{"compound": "MnP-type nickel monosilicide", "space_group": "Pnma, No. 62", "method": "r2SCAN", "√⟨v_F²⟩ [10⁵ m/s]": 7.38, "a-axis plasma frequency [eV]": 5.71, "ħω_p,b [eV]": 5.50, "ωp,c [eV]": 5.01}
{"compound": "palladium selenide Pd3Se4", "space_group": "C2/m, No. 12", "method": "r2SCAN", "√⟨v_F²⟩ [10⁵ m/s]": 3.96, "a-axis plasma frequency [eV]": 2.68, "ħω_p,b [eV]": 2.48, "ωp,c [eV]": 2.68}
{"compound": "SrAg4Cd", "space_group": "P-6m2", "method": "r2SCAN", "√⟨v_F²⟩ [10⁵ m/s]": 8.93, "a-axis plasma frequency [eV]": 4.88, "ħω_p,b [eV]": 4.88, "ωp,c [eV]": 8.11}
{"compound": "indium monoxide", "space_group": "Pm-3m, No. 221", "method": "r2SCAN", "√⟨v_F²⟩ [10⁵ m/s]": 5.08, "a-axis plasma frequency [eV]": 5.99, "ħω_p,b [eV]": 5.99, "ωp,c [eV]": 5.99}
{"compound": "Ti3V", "space_group": "Cmcm", "method": "r2SCAN", "√⟨v_F²⟩ [10⁵ m/s]": 2.54, "a-axis plasma frequency [eV]": 3.64, "ħω_p,b [eV]": 2.68, "ωp,c [eV]": 2.82}
{"compound": "scandium nickel germanide Sc2NiGe", "space_group": "P21/m, No. 11", "method": "r2SCAN", "√⟨v_F²⟩ [10⁵ m/s]": 3.89, "a-axis plasma frequency [eV]": 1.22, "ħω_p,b [eV]": 1.38, "ωp,c [eV]": 2.77}
{"compound": "niobium molybdenum boride NbMoB", "space_group": "Cmcm, No. 63", "method": "r2SCAN", "√⟨v_F²⟩ [10⁵ m/s]": 5.19, "a-axis plasma frequency [eV]": 4.56, "ħω_p,b [eV]": 4.37, "ωp,c [eV]": 4.64}
{"compound": "hafnium nitride Hf3N", "space_group": "R-3c, No. 167", "method": "r2SCAN", "√⟨v_F²⟩ [10⁵ m/s]": 3.00, "a-axis plasma frequency [eV]": 2.57, "ħω_p,b [eV]": 2.57, "ωp,c [eV]": 3.66}
{"compound": "indium tantalum sulfide InTaS2", "space_group": "P-6m2, No. 187", "method": "r2SCAN", "√⟨v_F²⟩ [10⁵ m/s]": 5.67, "a-axis plasma frequency [eV]": 4.04, "ħω_p,b [eV]": 4.04, "ωp,c [eV]": 2.86}